r2SCAN meta-GGA predicts that Zr$_{2}$Nb$_{2}$C$_{3}$ in C2/m has a bulk modulus of 206 GPa.
MACE-MPA-0 (machine-learned potential) predicts that ordered Hf$_{0.5}$Ti$_{0.5}$Ni in P2$_{1}$/m has a bulk modulus of 124 GPa.
PET-OMat-S (machine-learned potential) predicts that NiRu$_{3}$Co$_{4}$Si$_{3}$Ge in Pm has a bulk modulus of 210 GPa.
GGA-PBEsol predicts that HfCoGe2 in P4/nmm has a bulk modulus of 145 GPa.
GGA-PBEsol predicts that ordered LaPd$_{2}$In$_{0.5}$Al$_{0.5}$ in P-3m1 has a bulk modulus of 96 GPa.
GGA-PBEsol gives Mn$_{6}$Ge$_{2}$P in P-62m (remark: doubtful: it relaxed to a cell whose proportions differ from the given one's by over 8%) a bulk modulus of 194 GPa.
GGA-PBEsol predicts that Sc$_{4}$RhPd$_{2}$Ag in R-3m has a bulk modulus of 120 GPa.
rVV10 gives Sc$_{4}$C$_{2}$F$_{3}$ in P-3m1 a bulk modulus of 70 GPa.
PET-OMAD-S (machine-learned potential) predicts that Ca$_{3}$MgIn in Cmcm has a bulk modulus of 26 GPa.
PET-OMat-S (machine-learned potential) gives ordered ZnSi$_{0.5}$Ge$_{0.5}$P$_{1.5}$Sb$_{0.5}$ in P1 a bulk modulus of 67 GPa.
GGA-PBEsol predicts that InTiO$_{2}$ in C2/m has a bulk modulus of 130 GPa.
MACE-MPA-0 (machine-learned potential) predicts that La$_{3}$AlGa$_{4}$SnO$_{14}$ in P3 has a bulk modulus of 122 GPa.
SevenNet-0 (machine-learned potential) gives Ba$_{3}$IrO$_{7}$ in P4/mbm a bulk modulus of 68 GPa.
PET-OMAD-S (machine-learned potential) gives V$_{16}$ON in Cmmm a bulk modulus of 194 GPa.
rVV10 predicts that MgBi$_{2}$Te$_{4}$ in R-3m has a bulk modulus of 35 GPa.
SevenNet-0+D3(BJ) (machine-learned potential) predicts that ordered Mg$_{0.25}$Zn$_{0.75}$HfN$_{2}$ in C2 has a bulk modulus of 158 GPa.
MACE-MPA-0 (machine-learned potential) predicts that Li$_{3}$PO$_{4}$ in I-42m has a bulk modulus of 69 GPa.
PET-OMat-S (machine-learned potential) predicts that ordered Mg$_{0.25}$Zn$_{0.75}$InAsSe in R3m has a bulk modulus of 49 GPa.
GGA-PBEsol predicts that Fe4PtNi in Pmmm has a bulk modulus of 206 GPa.
GGA-PBEsol predicts that Rb2Li4Ac2BiSb3 in Cm has a bulk modulus of 25 GPa.
MACE-MPA-0 (machine-learned potential) predicts that Zr5Ru4Ni in P4/mmm has a bulk modulus of 169 GPa.
PET-OMAD-S (machine-learned potential) gives Ti$_{4}$Ru$_{5}$Si in P4/mmm a bulk modulus of 220 GPa.
GGA-PBEsol predicts that ScZrTaO6 in P42nm has a bulk modulus of 209 GPa.
GGA-PBEsol gives CaRhSiN in P4/nmm a bulk modulus of 127 GPa.
rVV10 gives LaAt$_{3}$ in Cmcm a bulk modulus of 21 GPa.
HSE06 hybrid DFT predicts that Na2LaSbTe4 in P2/m has a bulk modulus of 29 GPa.
MEAM (force field) predicts that FeCoNi$_{3}$ in R3m has a bulk modulus of 197 GPa.
MACE-MPA-0 (machine-learned potential) gives WRu$_{5}$ in P-62m a bulk modulus of 366 GPa.
PET-OMat-S (machine-learned potential) predicts that ordered Ta$_{2}$Se$_{1.5}$S$_{1.5}$ in Pm has a bulk modulus of 83 GPa.
SevenNet-l3i5 (machine-learned potential) predicts that ordered Cs$_{0.5}$K$_{0.5}$LiCdO$_{2}$ in Cm has a bulk modulus of 42 GPa.
GGA-PBEsol predicts that Sr2CaAg6 in P6/mmm has a bulk modulus of 47 GPa.
PET-MAD-S 1.6 (machine-learned potential) predicts that Ta$_{3}$As in I-4 has a bulk modulus of 190 GPa.